We ran DFT (r2SCAN) on RaAu$_{2}$SnS$_{4}$ (space group I222) and found that its shear modulus is 10.8 GPa and its Young's modulus is 29.1 GPa.